Calculated properties

HfO2-on-SiO2 dielectric stack on the (110) surface of silicon, O atom (bonded to 3 Hf at 2.01 to 2.07 Å; 2.4 Å from the defect's centre; 1.2 Å into the amorphous HfO2 from the SiO2/HfO2 interface nearest the channel's lower face) at interstitial H (charge -1; 0.3 Å into the amorphous HfO2 from the SiO2/HfO2 interface nearest the channel's lower face) in a stack by PBEsol ΔSCF on HSE06 geometries (remark: atoms' shifts narrowly missed their lab check; one small model of the interface; includes this model's interface dipole) → O 1s BE shift vs. the mean BE inside defect-free a-SiO2 on the channel's top surface -1.78 eV, initial-state part of the O 1s shift relative to the mean line inside the amorphous SiO2 on the channel's upper face without the defect -0.80 eV, screening contribution to the O 1s CLS vs. the mean line in defect-free amorphous SiO2 on the upper face of the channel -0.98 eV
gaseous Ti(OH)3, name: trihydroxotitanium by binary-encounter-Bethe (BEB) theory on G0W0 levels//ωB97X-D3(BJ) (remark: not checked against measurements) → Maxwellian electron-impact ionization rate coefficient at T_e = 2 eV 2.8e-16 m³/s, Maxwellian electron-impact ionization rate coefficient at T_e = 3 eV 2.1e-15 m³/s, Maxwellian electron-impact ionization rate coefficient at T_e = 5 eV 1.3e-14 m³/s, Maxwellian electron-impact ionization rate coefficient at T_e = 10 eV 6.7e-14 m³/s
polar orthorhombic (Pca21) Hf0.5Zr0.5O2 with La on 6.25% of the cation sites and W on 3.12% of the cation sites, unstressed, a single quasi-random Zr15Hf14La2WO64 supercell, uniform P reversal in which polar and spacer layers trade places by DFT (LDA) (remark: the same calculation in r2SCAN+rVV10 missed its lab check; real films switch at far lower fields) → intrinsic switching field from the maximum slope of the energy path, forward 10.1 MV/cm, E_c,int from the path's maximum slope, backward direction 9.6 MV/cm
reaction of H3PO4 with SiF3–OSi(OH)3 (model compound for SiO2) that cleaves the Si–O linkage in aqueous solution, associative attack at 1 molar etchant, with 4 more water molecules included explicitly by LC-ωPBE-D3(BJ)/SMD//B3LYP-D4 (remark: this method missed its lab check) → ΔG(separated reactants → reactant complex) at 25 °C 11.7 kJ/mol, relative Gibbs energy of TS1 (Si-O formation, 25 °C, separated reactants taken as zero) 22.0 kJ/mol, G_rel of the 1st intermediate (adduct, T = 25 °C, referenced to separated reactants) 0.1 kJ/mol, ΔG‡(TS2) with respect to the separated reactants for Si–O bond formation at 25 °C 28.3 kJ/mol, free energy of intermediate 2 (an adduct) with respect to the isolated reactants at 25 °C 12.1 kJ/mol, free energy of the third activated complex (H transfer) relative to the sum of the individual reactant free energies at 25 °C 22.8 kJ/mol
ZnEt2 adsorbed on bare α-Al2O3(1-102), coverage 0.82 per nm², intact by RPBE-D3//r2SCAN+rVV10 (remark: not checked against measurements) → binding energy to the surface (negative if bound) -1.28 eV
beta-Ga2O3 (C2/m), vanadium (V, which isn't a vacancy) on Ga's site, on the Ga site with 6 O neighbours at a mean 2.00 Å, net spin 1 μB at charge +1 and 2 μB at charge 0 by HISS (remark: such barriers missed their lab check, and real ones can be far lower) → classical electron capture barrier at charge +1 from the configuration coordinate diagram 0.65 eV, nonradiative electron capture barrier in the Marcus approximation, charge state +1 before capture 0.68 eV
the aqueous cleavage of the Sn-O bond of Sn(CH3)2(OH)-OSn(OH)2CH3 (a cluster model of a tin-oxo resist) by acid hydrolysis with H3O⁺, 3 further explicit waters, etchant at 1 mol/L, hydrolysis by ωB97M-V/SMD//B3LYP-D4 (remark: this method missed its lab check; includes the metal's uptake of water; the metal may hold too few waters; forms with a further bridge, which can be much lower, were left out) → ΔE_el(separated reactants → reactant complex) -106.9 kJ/mol, electronic energy of the post-reactive complex measured from the reactants at infinite separation -100.6 kJ/mol
H/Si(110) surface, H-covered everywhere but the reaction site, reaction Ge2H6(g) → Ge2H5* + H* (dissociative adsorption) at two top atoms that face each other across a trough (bare Si and bare Si), periodic surface cell, 1.25 nm² by r2SCAN+rVV10 → R(Ge-Si) in the transition-state geometry, new bond 3.43 angstrom, R(H-Si) in the transition-state geometry, new bond 1.68 angstrom, d(Ge–H) at the TS (bond cleaved) 1.71 angstrom, lower bound on the imaginary frequency of the transition state 60 1/cm